[rev-vdW-DF2] hydroxylated α-cristobalite SiO₂(101) (single silanols, 4.9 OH/nm²), band of the O-H stretch of weakly hydrogen-bonded OH bonded to Si (the highest in wavenumber of 3 such; one mode per cell) at the reacting site after the step O-H* + HfI4 → O-HfI3* + HI, slab model with a cell area of 1.6 nm² (remark: not checked against measurements; the product may have lower forms): infrared intensity (per cell, field normal to the surface) = 1.9 km/mol